{"compound": "Ge2Si3", "space_group": "C2/m, No. 12", "system": "Sb-for-Ge substitution (Sb_{Ge}) (next to 3 Ge and 1 Si), site fraction 1/12", "method": "BLYP", "remark": "doubtful: it includes the strain energy of another functional's geometry", "energy of substitution [eV]": 1.2}
{"compound": "cadmium(II) telluride", "space_group": "I-4m2, No. 119", "system": "Ag-for-Cd substitution (Ag_{Cd}), doped at 1 in 16, biaxially strained by +0.75% in the (001) plane", "method": "GGA-PBEsol", "energy of substitution [eV]": 1.2}
{"compound": "Ru2Al3", "space_group": "I4/mmm, No. 139", "system": "Cd-for-Al substitution (Cd_{Al}) (next to 9 Al and 5 Ru), site fraction 1/27", "method": "PET-MAD-S 1.6 (machine-learned potential)", "energy of substitution [eV]": 2.5}
{"compound": "manganese monoselenide", "space_group": "C2/m, No. 12", "system": "I-for-Se substitution (I_{Se}), doped at 1 in 18, biaxially strained by +2% in the (11-20) plane", "method": "BLYP", "remark": "doubtful: it includes the strain energy of another functional's geometry", "energy of substitution [eV]": 1.9}
{"compound": "Ir2Zn11", "space_group": "I-43m, No. 217", "system": "Fe-for-Ir substitution (Fe_{Ir}), site fraction 1/4", "method": "LAK", "remark": "doubtful: it includes the strain energy of another functional's geometry", "energy of substitution [eV]": 1.7}
{"compound": "anti-CdI2-type argentous oxide", "system": "Pb-for-Ag substitution (Pb_{Ag}), site fraction 1/18", "method": "r2SCAN+D3(BJ)", "remark": "doubtful: it includes the strain energy of another functional's geometry", "energy of substitution [eV]": -2.3}
{"compound": "Ti5Nb", "space_group": "P6/mmm", "system": "Hf substituting for Ti (14-fold site), 1 in 30", "method": "r²SCAN", "energy of substitution [eV]": 0.1}
{"compound": "MgZn3O4", "space_group": "Cm, No. 8", "system": "F-for-O substitution (F_{O}) (site 1 of 4), doped at 1 in 16, biaxially strained by -2.4% in the (11-20) plane", "method": "GGA-PBEsol", "energy of substitution [eV]": 0.3}
{"compound": "ThBiSe", "space_group": "P4/nmm, No. 129", "system": "Y-for-Th substitution (Y_{Th}), site fraction 1/8", "method": "GGA-PBEsol", "remark": "doubtful", "energy of substitution [eV]": -0.5}
{"compound": "TiSnS4", "space_group": "P2/m", "system": "Hf substituting for Ti, 1 in 4", "method": "MACE-MPA-0 (machine-learned potential)", "remark": "doubtful: it includes the strain energy of another functional's geometry", "energy of substitution [eV]": -0.9}
{"compound": "tungsten mononitride", "space_group": "P63/mmc, No. 194", "system": "Mn-for-W substitution (Mn_{W}) (site 1 of 2), site fraction 1/16", "method": "PET-OMat-S (machine-learned potential)", "energy of substitution [eV]": -0.5}
{"compound": "Ga4TeSeS2", "space_group": "P3m1, No. 156", "system": "Al-for-Ga substitution (Al_{Ga}) (site 4 of 4), site fraction 1/16", "method": "PET-OMat-S+D3(BJ) (machine-learned potential)", "energy of substitution [eV]": -0.5}
{"compound": "w-boron nitride", "space_group": "P63mc, No. 186", "system": "S-for-N substitution (S_{N}), site fraction 1/36", "method": "PBE+D3(BJ)", "remark": "doubtful: it includes the strain energy of another functional's geometry", "energy of substitution [eV]": 8.7}
{"compound": "Ni12Al2BiSb", "space_group": "Fmm2", "system": "Ga substituting for Al, 1 in 4", "method": "SevenNet-l3i5 (machine-learned potential)", "energy of substitution [eV]": 0.5}
{"compound": "RbTlO", "space_group": "P4/nmm, No. 129", "system": "Cl-for-O substitution (Cl_{O}), site fraction 1/8", "method": "GGA-PBEsol", "energy of substitution [eV]": -0.5}
{"compound": "hcp Ag", "space_group": "P63/mmc", "system": "B substituting for Ag, 1 in 36", "method": "LDA", "remark": "doubtful: it includes the strain energy of another functional's geometry", "energy of substitution [eV]": 3.0}